DFT results

Formula & Space group & System & Method & Remark & Result \\
\hline
Zr2SSeTe2 & P3m1 & - & SOGGA11 & - & electronic density of states near the Fermi level (within about 0.2 eV) 0.176 states/eV per atom \\
CuAgSe$_{4}$O$_{10}$ & No. 2 & - & r2SCAN+D3(BJ) & - & calculated density 4.621 g/cm3; mean NN distance 1.737 Å; a 5.288 Å; lattice parameter b 6.671 Å; c 7.606 Å; mean Ag–neighbor distance (4 nearest neighbors) 2.131 Å \\
Ba$_{2}$AuP & No. 166 & - & PET-OMAD-S (machine-learned potential) & - & isotropic shear modulus μ (Hill approximation) 13.99 GPa; E$_{VRH}$ 35.89 GPa; elastic constant C$_{11}$ 47.51 GPa; elastic constant C$_{12}$ 14.67 GPa; elastic constant C$_{13}$ 22.54 GPa; elastic constant C$_{33}$ 34.38 GPa \\
CoNi$_{5}$ & No. 65 & at the lattice parameters of CoCu$_{5}$ & vdW-DF2 & - & electronic density of states near the Fermi level (within about 0.2 eV) 1.750 states/eV per atom; spin polarization P close to the Fermi level -80.32 %; maximum atom-resolved spin moment 1.815 Bohr magnetons \\
AgAlSnSe4 & I-4 & - & r2SCAN+D3(BJ)-ATM+SOC & - & average volume per atom 26.9 A^3/atom \\
Ti$_{2}$WIn & No. 123 & - & r2SCAN meta-GGA & - & electronic density of states near the Fermi level (within about 0.2 eV) 0.588 states/eV per atom; Fermi velocity averaged over the Fermi surface 3.618 10⁵ m/s \\
ScPt$_{2}$Al$_{3}$ & No. 191 & - & PET-OMAD-S (machine-learned potential) & - & isotropic shear modulus μ (Hill approximation) 67.83 GPa; E$_{VRH}$ 174.0 GPa; elastic constant C$_{11}$ 195.2 GPa; elastic constant C$_{12}$ 79.25 GPa; elastic constant C$_{13}$ 91.09 GPa; elastic constant C$_{33}$ 323.4 GPa \\
Sn3Pb3S2Se4 & C2 & +1% biaxial strain in the (010) plane & DFT (PBEsol) & without LO-TO splitting & highest-frequency Γ mode without LO–TO splitting 189 cm^-1 \\
B20 PdAl & - & +1% equibiaxial strain in (001) & r2SCAN meta-GGA & - & lowest optical-branch frequency at the BZ center (negative for an imaginary mode) 126.1 cm^-1 \\
Au$_{2}$GeSiS$_{4}$ & No. 42 & - & PET-OMat-S (machine-learned potential) & without LO-TO splitting & highest-frequency Γ mode without LO–TO splitting 483 cm^-1 \\
NaGaGe & No. 194 & - & SevenNet-0+D3(BJ) (machine-learned potential) & doubtful: it relaxed to a cell whose proportions differ from the given one's by over 8% & isotropic shear modulus μ (Hill approximation) 13.25 GPa; E$_{VRH}$ 35.24 GPa; elastic constant C$_{11}$ 81.29 GPa; elastic constant C$_{12}$ 44.97 GPa; elastic constant C$_{13}$ 26.29 GPa; elastic constant C$_{33}$ 26.26 GPa \\
Cu$_{2}$HgPbSe$_{4}$ & No. 121 & - & r2SCAN+SOC & - & average volume per atom 25.4 A^3/atom \\
Sc$_{2}$AlO & No. 194 & - & HSE06 hybrid DFT & - & lowest optical-branch frequency at the BZ center (negative for an imaginary mode) 96.97 cm^-1 \\
Cs4Na2AsP & P-6m2 & - & HSE06 hybrid DFT & doubtful: it relaxed to a cell whose proportions differ from the given one's by over 8% & calculated bandgap 0.71 eV \\
Nb$_{3}$V$_{2}$Cr & No. 65 & - & r2SCAN meta-GGA & - & average volume per atom 15.4 A^3/atom \\
Ba$_{4}$SnP & No. 123 & - & r2SCAN meta-GGA & - & E$_{f}$ -0.86 eV per atom \\